At the r2SCAN meta-GGA level, Ti$_{3}$In$_{2}$Al (P4/mmm, no. 123) shows a 3d-projected electron count per Ti site in the occupied bands of 2.9, a DOS-weighted average of E − E$_{F}$ over occupied Ti 3d states of -1.47 eV, a 5s-projected electron count per In site in the occupied bands of 1.1, a DOS-weighted average of E − E$_{F}$ over occupied In 5s states of -6.48 eV, a 5p-projected electron count per In site in the occupied bands of 2.5 and a DOS-weighted average of E − E$_{F}$ over occupied In 5p states of -3.34 eV.
According to r2SCAN meta-GGA, BaCu$_{2}$Ge (Pmmn, no. 59) has a 5p-projected electron count per Ba site in the occupied bands of 6.0, a DOS-weighted average of E − E$_{F}$ over occupied Ba 5p states of -14.22 eV, a 3d-projected electron count per Cu site in the occupied bands of 9.8, a DOS-weighted average of E − E$_{F}$ over occupied Cu 3d states of -3.34 eV, a 4s-projected electron count per Ge site in the occupied bands of 1.6 and a DOS-weighted average of E − E$_{F}$ over occupied Ge 4s states of -8.84 eV.
At the r2SCAN+rVV10 level, BaCdSb$_{2}$ (I4/mmm, no. 139) shows a 5p-projected electron count per Ba site in the occupied bands of 6.0, a DOS-weighted average of E − E$_{F}$ over occupied Ba 5p states of -13.58 eV, a 4d-projected electron count per Cd site in the occupied bands of 10, a DOS-weighted average of E − E$_{F}$ over occupied Cd 4d states of -9.39 eV, a 5s-projected electron count per Sb site in the occupied bands of 1.8 and a DOS-weighted average of E − E$_{F}$ over occupied Sb 5s states of -8.94 eV.
At the r2SCAN meta-GGA level, La$_{6}$CoZnIn$_{2}$ (R-3, no. 148) shows a 5d-projected electron count per La site in the occupied bands of 2.4, a DOS-weighted average of E − E$_{F}$ over occupied La 5d states of -1.36 eV, a 4f-projected electron count per La site in the occupied bands of 0.1, a DOS-weighted average of E − E$_{F}$ over occupied La 4f states of -0.95 eV, a 3d-projected electron count per Co site in the occupied bands of 7.7 and a DOS-weighted average of E − E$_{F}$ over occupied Co 3d states of -2.24 eV.
At the r2SCAN+rVV10 level, Ba$_{8}$IrCu$_{2}$ (C2/m, no. 12) shows a 5p-projected electron count per Ba site in the occupied bands of 6.0, a DOS-weighted average of E − E$_{F}$ over occupied Ba 5p states of -14.36 eV, a 5d-projected electron count per Ir site in the occupied bands of 8.8, a DOS-weighted average of E − E$_{F}$ over occupied Ir 5d states of -2.14 eV, a 3d-projected electron count per Cu site in the occupied bands of 9.9 and a DOS-weighted average of E − E$_{F}$ over occupied Cu 3d states of -2.86 eV.
At the r2SCAN meta-GGA level, Ca$_{2}$Ag$_{3}$Al$_{4}$Sn (P-4m2, no. 115) shows a 5p-projected electron count per Sn site in the occupied bands of 3.0 and a DOS-weighted average of E − E$_{F}$ over occupied Sn 5p states of -3.55 eV.
At the r2SCAN meta-GGA level, CoIr (Pmmn, no. 59) shows a 3d-projected electron count per Co site in the occupied bands of 7.7, a DOS-weighted average of E − E$_{F}$ over occupied Co 3d states of -2.80 eV, a 5d-projected electron count per Ir site in the occupied bands of 7.9 and a DOS-weighted average of E − E$_{F}$ over occupied Ir 5d states of -3.81 eV.
At the r2SCAN meta-GGA level, Rb$_{7}$Au$_{4}$Br (Cm, no. 8) shows a 4p-projected electron count per Rb site in the occupied bands of 6.0, a DOS-weighted average of E − E$_{F}$ over occupied Rb 4p states of -13.26 eV, a 5d-projected electron count per Au site in the occupied bands of 9.9, a DOS-weighted average of E − E$_{F}$ over occupied Au 5d states of -4.18 eV, a 4p-projected electron count per Br site in the occupied bands of 5.8 and a DOS-weighted average of E − E$_{F}$ over occupied Br 4p states of -4.95 eV.